Computed values

crystal & space group & system & method & remark & resonance frequency for phonon scattering [THz] \\
\hline
4H-SiC & - & Ru at the Si position, 4H, hex. Si lattice site, uncharged & r2SCAN + T-matrix & not checked against measurements & 4.4 \\
wurtzite AlN & P63mc & Ba on Al's site, charge -1 & r2SCAN + T-matrix & not checked against measurements; the defect's scattering is probably a little low; a weak resonance can come from the cell's size & 2.6 \\